Simulation summary

At the PET-OMat-S (machine-learned potential) level, CSiTi2 in R3m, #160 shows a frequency of the lowest Γ-point optical mode (negative values denote imaginary frequencies) of 188.9 1/cm.
At the DFT (PBEsol) level, BrLi2N3 in P4/mbm, #127 shows a frequency of the lowest Γ-point optical mode (negative values denote imaginary frequencies) of -117.2 1/cm, an ε∞ (isotropic average) of 3.448, a n∞ (orientational average) of 1.857 and a birefringence (ne − no) of -0.244.
According to r2SCAN+D3(BJ), MoSSe3Ti in P3m1, #156 has a frequency of the lowest Γ-point optical mode (negative values denote imaginary frequencies) of 25.62 1/cm.
At the DFT (PBEsol) level, Ag2BaMgO8V2 in P-3, #147 (+0.75% uniaxial deformation along [1-100]) shows a frequency of the lowest Γ-point optical mode (negative values denote imaginary frequencies) of 30.22 1/cm.